We ran CCSD(T)//PBE0-D3(BJ) on the gas-phase reaction AlBr2I → AlBr2 + I (remark: not checked against measurements) and found that its molar reaction enthalpy at 298 K is 329.9 kJ mol⁻¹.